Simulation summary

| Formula | Symmetry | Case | Method | Remark | Surface energy [J/m²] | experiment |
|---|---|---|---|---|---|---|
| ScOsGe | P-62m | (10-10) surface, 18.0 Å film | HSEsol | doubtful: it includes the strain energy of another functional's geometry | 2.54 | - |
| (311)-oriented cubic calcium difluoride surface | No. 225 | 4.9 Å thin film | HSEsol | doubtful: it includes the strain energy of another functional's geometry | 1.05 | CaF2 (Fm-3m): surface energy = 0.45 J/m² (298 K) |